First-principles data

Q: What does DFT-PBEsol give for AgAuGa2Te4 [P1]?
A: The mean distance from Ag to its 4 nearest neighbours is 2.712 Å.

Task: estimate the DFT-r2SCAN result for Na2Ag2Br3I [C2].
Answer: mean distance from Ag to its 4 nearest neighbours 2.748 Å and mean distance from Na to its 4 nearest neighbours 2.887 Å